DFT results

Crystal; Space group; Case; Functional; Result
Ni2Pd3CoFe2; #47; -; EAM (force field); lowest optical phonon frequency at Γ (imaginary shown as negative) 108.1 cm-1
wurtzite mercury telluride; #186; (11-20) in-plane biaxial strain of +2.4%, no out-of-plane cell relaxation; GGA-PBE; lowest optical phonon frequency at Γ (imaginary shown as negative) 21.28 cm-1
In3GaSe4; I-42m; -; r2SCAN meta-GGA; lowest optical phonon frequency at Γ (imaginary shown as negative) -41.40 cm-1
Ga4P3As; #25; -; PET-MAD-S 1.6 (machine-learned potential); lowest optical phonon frequency at Γ (imaginary shown as negative) 80.69 cm-1
AlN (aluminum nitride); -; -; WC; lowest optical phonon frequency at Γ (imaginary shown as negative) 235.5 cm-1
Zr2HfN3; #164; -; PET-OMat-S (machine-learned potential); lowest optical phonon frequency at Γ (imaginary shown as negative) 111.3 cm-1
SnMg4SiO8; #156; -; GGA-PBEsol; "lowest optical phonon frequency at Γ (imaginary shown as negative) 97.54 cm-1; mean high-frequency relative permittivity 3.242; mean long-wavelength refractive index 1.801; ne − no 0.064"
PbGeC2; #115; -; PBE+D3; lowest optical phonon frequency at Γ (imaginary shown as negative) 140.4 cm-1